Calculated properties

In6CdZn2Y3 (C2/m), under uniaxial strain of +1% in the [010] direction by PET-OMAD-S (machine-learned potential) (remark: without LO-TO splitting) -> highest-frequency Γ mode without LO–TO splitting 196 1/cm
ordered In0.25Ga0.75P0.5Sb0.5 (P3m1), (0001) biaxial strain, ε = +1.5% by HSE -> calculated band gap 0.0 eV
ordered BaCaZn0.5Cd0.5S3 (Amm2) by GGA-PBEsol (remark: doubtful: the cell and its end members may not have kept one structure) -> formation energy referenced to the Cmcm phases of BaCaZnS3 and BaCaCdS3 2.018 meV atom⁻¹
LaCuPt2Zn2 (Cccm) by SevenNet-0 (machine-learned potential) -> formation enthalpy -0.7 eV/atom
ordered HfS0.4Se1.2Te0.4 (P3m1) by r²SCAN+rVV10 -> lowest q = 0 optical phonon frequency ν_opt (minus sign if imaginary) 11.94 1/cm
Sn2V5Zr (P-4m2) by PET-OMat-S (machine-learned potential) -> formation enthalpy 0.0 eV/atom
VInCaF6 (P312), under uniaxial strain of -0.75% in the [0001] direction by r²SCAN (remark: without LO-TO splitting) -> highest-frequency Γ mode without LO–TO splitting 500 1/cm
Al2W (Cmcm), at 1.5 GPa by HSE -> near-Fermi-level density of states (DOS, window half-width ≈ 0.2 eV) 0.165 states/eV per atom
Ni5Zr (Cmmm), lattice parameters set to TiNi5 values by HSE -> near-Fermi-level density of states (DOS, window half-width ≈ 0.2 eV) 0.355 states/eV per atom
Co2LuLaSi2 (Imma), under uniaxial strain of -1.2% in the [100] direction by r²SCAN -> ΔE vs. the undeformed cell 1.680 meV atom⁻¹
rubidium bisulfide (RbHS) (Cmcm), (001) biaxial strain, ε = -2% by r²SCAN -> calculated direct band gap 3.582 eV
ordered InP0.875As0.125 (P3m1) by r²SCAN -> hole effective mass (harmonic mean over directions) 0.218 mₑ